First-principles data

amorphous InGaZnO4, In atom (with a share of the trapped electrons; neighbours O at 2.10, 2.30 and 2.34 Å; nearest metal In at 2.82 Å; 2.56 Å from the defect) at interstitial H (charge -1; as a hydroxyl; nearest metals In at 2.5 Å, In at 2.5 Å, In at 2.6 Å, Zn at 2.9 Å and Ga at 3.1 Å) | HSE06 on r2SCAN geometries (remark: such values missed their lab check, which had only other elements; a learned potential made the glass; metals trap two of the electrons, and in HSE06 such forms are almost never as stable as charge +1; includes a lasting rearrangement of the glass) | C_Q(¹¹⁵In): -424 MHz | electric-field-gradient (EFG) asymmetry η: 0.15